Calculated properties

MACE-MPA-0 (machine-learned potential) run on RuAgZn2 in P4/mmm finished: heat of formation = 0.0 eV/atom
rev-vdW-DF2 run on Ti2IrAl5 in No. 21 (remark: doubtful: it includes the strain energy of another functional's geometry) finished: heat of formation = -0.5 eV/atom
WC run on Ti2GeO in No. 160 finished: heat of formation = -1.5 eV/atom
DFT (r2SCAN) run on BaPdS2O6 in No. 15 finished: heat of formation = -1.6 eV/atom